Formula  System  Theory  Remark  Initial-state F 1s BE shift vs. pristine bulk (one atom, 1.5 Å from defect center) [eV]  Initial-state F 1s BE shift vs. pristine bulk (one atom, 1.6 Å from defect center) [eV]  Initial-state F 1s core-level binding-energy shift relative to the perfect crystal, averaged over 4 atoms 3.1 Å from the defect center [eV]  Initial-state F 1s core-level binding-energy shift relative to the perfect crystal, averaged over 4 atoms 3.2 Å from the defect center [eV]  Initial-state F 1s core-level binding-energy shift relative to the perfect crystal, averaged over 2 atoms 4.1 Å from the defect center [eV]  Initial-state F 1s core-level binding-energy shift relative to the perfect crystal, averaged over 2 atoms 4.3 Å from the defect center [eV]
cubic CaF2  La–vacancy defect pair (LaCa–VCa), charge -1  r2SCAN meta-GGA  such values missed their lab check, which had only other elements  -0.31  -0.31  0.16  -1.20  0.21  -1.25